DFT results

At the HSE06 level, CsErS2 [R-3m] shows a net magnetization of 0.8 μ_B/atom.
At the HISS level, tetragonal Ni2AuZn [P4/mmm, No. 123] (pressurized to 2.5 GPa) (remark: doubtful: the cell isn't fully relaxed) shows a net magnetization of 0.5 μ_B/atom.